Calculated properties

| formula | system | functional | remark | ε(-1/-2) − E$_{VBM}$, 4H-SiC [eV] |
|---|---|---|---|---|
| near-interface Si vacancy at nitrided SiO$_2$ on the polar faces of 4H-SiC | 0.6 Å into the 4H-SiC from interface 1, the Si face, (0001), of 4H-SiC against nitrided SiO2, at a site bonded to 3 C + 1 N | r2SCAN | one site in one model; a metastable level in HSE06; a broken-symmetry spin state; the same calculation in HSE06 missed its lab check | 1.63 |